DFT results

We ran DFT (r2SCAN) on a (102) slab of tetragonal Al₂CTe (space group I-42d) and found that its surface energy is 1.09 J/m².
We ran r2SCAN+rVV10 on the (231) surface of CuIn3Al8Sb12 (space group P1) and found that its surface energy is 0.70 J/m².
When the (021) surface of Pb4Hf3TiO12 (space group Pm) is calculated with DFT (r2SCAN), the surface energy is 1.01 J/m².
When a (100) slab of triclinic GeNaTe₂ (space group P-1) is calculated with r2SCAN+rVV10, the surface energy is 0.27 J/m².
When the (10-11) surface of LaAuO2 (space group P63/mmc) is calculated with DFT (r2SCAN), the surface energy is 0.81 J/m².
When a (11-20) slab of rhombohedral ordered Bi₂Te₁.₅S₁.₅ (space group R3m) is calculated with r2SCAN+rVV10, the surface energy is 0.60 J/m².
We ran DFT (r2SCAN) on a (10-1) slab of monoclinic Ni₃Sn₄ (space group C2/m) (spin-restricted) and found that its surface energy is 1.02 J/m².
When a (103) slab of tetragonal As₂Cr₃O₂Sr₂ (space group I4/mmm) is calculated with r2SCAN+rVV10 (remark: perhaps lowered by a distortion), the surface energy is 1.27 J/m².